Computed values

cubic In₂O₃, lithium substituting for indium (LiIn), -1 charge state, spin-1/2, at the In site with 6 O neighbors at an average distance of 2.19 Å, near-C1 symmetry by PBEsol on HSE06 geometries (remark: this charge is never the stable one) -> summed spin population Σρ(In) -0.02 electrons, summed spin population Σρ(Li) 0.00 electrons, summed spin population Σρ(O) 1.02 electrons